Calculated properties

We ran r2SCAN+rVV10 on the reaction OH* + H2 → H* + H2O on O-covered TiN(111) (1 ML O in the sites the next N layer would occupy), 1/3 of the O carrying H (simulation cell cross-section 0.93 nm²) and found that its Ti–H bond length of the newly formed bond in the product is 2.01 Å.